mercury zinc telluride HgZn2Te3 (Cm, no. 8), chemically ordered, Cm by PET-OMat-S (machine-learned potential) → formation energy -0.36 eV per atom
Sr4As2ClBr (P-1) by PBEsol → formation energy -1.64 eV per atom
SbAlCl6 (C2/m) by rev-vdW-DF2 → formation energy -1.33 eV per atom
Hf-Ir-Co compound Hf6IrCo (I4/mmm, no. 139) by r²SCAN → formation energy -0.32 eV per atom
TaRh (Pmma) by AM05 (remark: doubtful: it includes the strain energy of another functional's geometry) → formation energy -0.46 eV per atom
LaNi4Sb2 (R-3m) by r²SCAN → formation energy -0.45 eV per atom
Co-Ni compound Co3Ni7 (Amm2, no. 38) by LDA (remark: doubtful: it includes the strain energy of another functional's geometry) → formation energy 0.01 eV per atom
Hg3Zn5S6Se2 (P3m1) by r²SCAN → formation energy -0.62 eV per atom